r2SCAN+rVV10 run on C4H7ONICl [P-1] finished: electron density of states mass = 12 m_e, effective density of conduction states at 300 K = 1.1e+21 per cm³, distance to the next conduction band = 0.10 eV, hole mass = 2.7 m_e, hole density of states mass = 4.4 m_e, effective density of valence states at 300 K = 2.3e+20 per cm³
r2SCAN run on MnAu8Al2 [P-1] finished: site moments (Mn) = 4.36 μB
r2SCAN run on niobium arsenide [P-6m2] finished: mean interband ε2 from 800 to 2500 nm = 22
r2SCAN run on Sc3MnGa2 [Cmmm] finished: states at the Fermi level per eV per atom of its element (Sc 3d) = 0.83, states at the Fermi level per eV per atom of its element (Mn 3d) = 0.89, states at the Fermi level per eV per atom of its element (Ga 4s) = 0.017, states at the Fermi level per eV per atom of its element (Ga 4p) = 0.27
r2SCAN run on V₂GaN (vanadium gallium nitride) [R3m] finished: mean Bader charge (V) = 1.14 e, mean Bader charge (Ga) = -0.58 e, mean Bader charge (N) = -1.70 e
r2SCAN run on Na2TcH9 [P-62m] finished: computed band gap = 4.9 eV
r2SCAN run on intermetallic CaZn₅Al₇ [Imm2] finished: bulk modulus = 78 GPa
r2SCAN run on CdTl₂Cl₂F₂ [I4/mmm] finished: mean Bader charge (Tl) = 0.80 e, mean Bader charge (Cd) = 1.39 e, mean Bader charge (Cl) = -0.69 e, mean Bader charge (F) = -0.80 e